Calculated properties

At the PBE+D3(BJ) level, rutile SnO2 [P42/mnm] shows an energy of formation of -1.55 eV/atom. Measurements on SnO2 (P42/mnm) find a formation enthalpy of -580.7 kJ/mol (tetragonal, 298 K).